DFT results

At the LAK ΔSCF on r2SCAN geometries level, a Ga atom (with a share of the trapped electrons; neighbours O at 1.84, 1.91 and 1.94 Å; nearest metal Ga at 2.47 Å; 2.56 Å from the defect) at interstitial H (charge -1; as a hydroxyl; nearest metals Zn at 2.4 Å, Zn at 2.5 Å, Ga at 2.6 Å, Zn at 2.7 Å and Ga at 3.2 Å) in amorphous Ga-Zn oxide (Ga:Zn = 1:2) (remark: not checked against measurements; a learned potential made the glass; the structure isn't a minimum in HSE06; metals trap two of the electrons, and in HSE06 such forms are almost never as stable as charge +1; includes a lasting rearrangement of the glass; without the cell's charged background, about 0.2 eV higher per unit of positive charge) shows a Ga 2p core-level shift (CLS) from the mean Ga binding energy in the pristine film of -0.01 eV.

At the HSE06 ΔSCF on r2SCAN geometries level, a Ga atom (with a share of the trapped electrons; neighbours O at 1.87, 1.89 and 1.97 Å; nearest metal Ga at 2.43 Å; 3.09 Å from the defect) at interstitial H (charge -1; as a hydroxyl; nearest metals Ga at 2.5 Å, Ga at 2.5 Å, Ga at 2.6 Å, Ga at 3.0 Å and Ga at 3.1 Å) in amorphous Ga-Zn mixed oxide with a molar Ga-to-Zn ratio of 2:1 (remark: not checked against measurements; a learned potential made the glass; metals trap two of the electrons; includes a lasting rearrangement of the glass; without the cell's charged background, about 0.2 eV higher per unit of positive charge) shows a Ga 2p core-level shift (CLS) from the mean Ga binding energy in the pristine film of -0.39 eV.

At the HSE06 ΔSCF on r2SCAN geometries level, a Ga atom (neighbours O at 1.85, 1.85, 1.86 and 1.89 Å; nearest metal Ga at 3.21 Å; 2.63 Å from the defect) at interstitial H (charge +1; as a hydroxyl; nearest metals Zn at 2.4 Å, In at 2.5 Å, Zn at 2.5 Å, Ga at 2.6 Å and Zn at 2.7 Å) in amorphous In-Ga-Zn-O (In:Ga:Zn = 3:2:1) (remark: not checked against measurements; a learned potential made the glass; without the cell's charged background, about 0.2 eV higher per unit of positive charge) shows a Ga 2p core-level shift (CLS) from the mean Ga binding energy in the pristine film of 0.26 eV.

According to HSE06 ΔSCF, a Ga atom (bonded to 1 O at 1.84 Å, 2 N at 2.00 to 2.03 Å and 1 Ga at 2.61 Å; 1.8 Å from the defect's centre; 0.8 Å into the GaN from the interface) at an N vacancy (charge -1; 0.6 Å into the GaN from the interface) in a stack of GaN(1-100)–SiO2 interface structure (remark: atoms' shifts narrowly missed their lab check; one small model of the interface) has a ΔE_B(Ga 2p) with respect to the mean E_B inside the GaN without the defect of -0.97 eV.

At the HSE06 ΔSCF on r2SCAN geometries level, a Ga atom (neighbours O at 1.80, 1.85 and 1.86 Å; H at 1.68 Å; nearest metal Ga at 3.08 Å; 1.68 Å from the defect) at an O vacancy holding two H (charge 0; as two H on metals; the missing O was bonded to 3 Ga; nearest metals Ga at 1.9 Å, Ga at 2.0 Å, Ga at 2.1 Å, Ga at 3.7 Å and Ga at 3.9 Å) in amorphous In-Ga mixed oxide with a molar In-to-Ga ratio of 1:5 (remark: not checked against measurements; a learned potential made the glass) shows a Ga 2p core-level shift (CLS) from the mean Ga binding energy in the pristine film of 0.29 eV.

According to LAK ΔSCF on r2SCAN geometries, a Ga atom (neighbours O at 1.83, 1.86, 2.08 and 2.11 Å; H at 1.54 Å; nearest metal In at 3.20 Å; 1.54 Å from the defect) at an O vacancy holding two H (charge 0; as two H on metals; the missing O was bonded to 1 In and 2 Ga; nearest metals Ga at 1.9 Å, Ga at 2.0 Å, In at 2.5 Å, In at 3.1 Å and In at 3.3 Å) in amorphous In-Ga oxide (In:Ga = 2:1) (remark: not checked against measurements; a learned potential made the glass) has a Ga 2p core-level shift (CLS) from the mean Ga binding energy in the pristine film of -0.36 eV.

According to r2SCAN ΔSCF, the Ga_Al-Sc_Al associate in wurtzite AlN (P6_3mc) (charge 0, atom: Ga with 4 N at 1.93 to 1.95 Å, part of the defect) (remark: such values missed their lab check, which had only other elements) has a Ga 2p BE shift referenced to the gallium-on-aluminum defect with charge 0 of -0.01 eV, an initial-state Ga 2p binding-energy shift with respect to the Ga_Al defect with charge 0 of 0.02 eV and a final-state relaxation contribution to the Ga 2p BE shift (reference: Ga on the Al sublattice at charge 0) of -0.03 eV.

At the HSE06 ΔSCF on r2SCAN geometries level, a Ga atom (neighbours O at 1.83, 1.88 and 1.96 Å; H at 1.54 Å; nearest metal Ga at 2.81 Å; 1.54 Å from the defect) at interstitial H (charge -1; as H on metal; nearest metals Ga at 1.5 Å, Ga at 2.6 Å, Ga at 2.6 Å, In at 2.9 Å and Zn at 3.2 Å) in amorphous In-Ga-Zn-O (In:Ga:Zn = 1:4:1) (remark: not checked against measurements; a learned potential made the glass; usually not the lowest form at this charge; includes a lasting rearrangement of the glass; without the cell's charged background, about 0.2 eV higher per unit of positive charge) shows a Ga 2p core-level shift (CLS) from the mean Ga binding energy in the pristine film of -0.09 eV.

At the HSE06 ΔSCF on r2SCAN geometries level, a Ga atom (with a share of the trapped electrons; neighbours O at 1.88, 1.95 and 1.97 Å; nearest metal Ga at 2.42 Å; 1.38 Å from the defect) at an O vacancy with one H 2.1 Å away (charge -1; as H on metal; the missing O was bonded to 3 Ga; the metals nearest to the vacant site are Ga at 1.4 Å, Ga at 1.6 Å, Ga at 2.2 Å, Ga at 3.2 Å and Ga at 3.6 Å) in a-Ga2O3 (remark: not checked against measurements; a learned potential made the glass; metals trap two of the electrons; without the cell's charged background, about 0.2 eV higher per unit of positive charge) shows a Ga 2p core-level shift (CLS) from the mean Ga binding energy in the pristine film of -0.26 eV.

At the HSE06 ΔSCF on r2SCAN geometries level, a Ga atom (neighbours O at 1.82, 1.85 and 1.86 Å; H at 1.56 Å; nearest metal Ga at 3.01 Å; 1.56 Å from the defect) at an O vacancy holding two H (charge +2; as one H on metal and a hydroxyl; the missing O was bonded to 2 In and 2 Ga; nearest metals Ga at 1.8 Å, In at 2.4 Å, Ga at 2.4 Å, In at 2.4 Å and Ga at 3.4 Å) in amorphous In-Ga mixed oxide with a molar In-to-Ga ratio of 3:1 (remark: not checked against measurements; a learned potential made the glass; without the cell's charged background, about 0.2 eV higher per unit of positive charge) shows a Ga 2p core-level shift (CLS) from the mean Ga binding energy in the pristine film of -0.21 eV.

At the HSE06 ΔSCF level, a Ga atom (bonded to 3 N at 1.97 to 2.08 Å and 1 Ga at 2.66 Å; 1.8 Å from the defect's centre; 6.1 Å into the GaN from the interface at the Ga face (0001) of GaN) at an N vacancy (charge -1; 6.2 Å into the GaN from the interface at the N face (000-1) of GaN) in a stack of pseudomorphic Al0.25Ga0.75N on GaN(0001) (remark: atoms' shifts narrowly missed their lab check; one small model of the interface; the alloy is an ordered stand-in) shows a ΔE_B(Ga 2p) with respect to the mean E_B inside the GaN without the defect of -0.87 eV.

According to PBEsol ΔSCF on HSE06 geometries, a Ga atom (bonded to 1 O at 2.08 Å and 2 As at 2.62 to 2.66 Å; 0.0 Å from the defect's centre; 0.1 Å into the GaAs from the interface) at a Ga dangling bond (backed by two As and one O) (charge -1; 0.1 Å into the GaAs from the interface) in a stack of Al2O3/Ga-terminated GaAs(001) (remark: atoms' shifts narrowly missed their lab check; one small model of the interface) has a ΔE_B(Ga 2p) with respect to the mean E_B inside the GaAs without the defect of -0.92 eV, a Ga 2p initial-state shift with respect to the average binding energy in the interior of the GaAs without the defect of -1.40 eV and a final-state shift ΔE_fin(Ga 2p) relative to the defect-free GaAs interior mean of 0.48 eV.

At the r2SCAN ΔSCF level, a Ga atom (with a share of the trapped electrons; neighbours O at 1.86, 1.87 and 1.96 Å; nearest metal Zn at 2.46 Å; 1.39 Å from the defect) at an O vacancy (charge 0; the missing O was bonded to 1 Ga and 3 Zn; nearest metals Ga at 1.4 Å, Zn at 1.7 Å, Zn at 1.8 Å, Zn at 2.5 Å and Zn at 3.5 Å) in amorphous In-Ga-Zn-O (In:Ga:Zn = 1:3:6) (remark: not checked against measurements; a learned potential made the glass) shows a Ga 2p core-level shift (CLS) from the mean Ga binding energy in the pristine film of -0.76 eV.

According to HSE06 ΔSCF on r2SCAN geometries, a Ga atom (neighbours O at 1.80, 1.85, 1.85 and 1.86 Å; nearest metal In at 2.98 Å; 3.42 Å from the defect) at an O vacancy (charge +2; the missing O was bonded to 2 Ga and 1 Zn; nearest metals Ga at 1.7 Å, Ga at 2.3 Å, Zn at 2.5 Å, Ga at 3.4 Å and Zn at 3.7 Å) in amorphous In-Ga-Zn-O (In:Ga:Zn = 2:3:1) (remark: not checked against measurements; a learned potential made the glass; includes a lasting rearrangement of the glass; without the cell's charged background, about 0.2 eV higher per unit of positive charge) has a Ga 2p core-level shift (CLS) from the mean Ga binding energy in the pristine film of -0.02 eV.